In the lab, GaN (F-43m) shows a zone-centre TO phonon of 555 cm⁻¹ (zincblende, 298 K, Raman). We ran HSE06 on zinc-blende GaN in F-43m and found that its long-wavelength transverse optical (TO) phonon frequency is 550 cm^-1. As measured, GaSb (F-43m) has a zone-centre LO phonon of 240 cm⁻¹ (300 K). We ran r²SCAN on zinc-blende GaSb in F-43m, #216 and found that its highest Γ-point phonon frequency including LO-TO splitting is 232 cm^-1 and its ω_LO(Γ) is 232 cm^-1.